Calculated properties

Ga<sub>2</sub>Al<sub>4</sub>O<sub>9</sub> in C2/c (temperature: 300, bands: hse06, carriers: holes, doping: 19) was studied in r2SCAN's bands fitted to HSE06's (with spin-orbit coupling), where its HSE06 band gap of the underlying bands, including spin–orbit coupling equals 6.40 eV.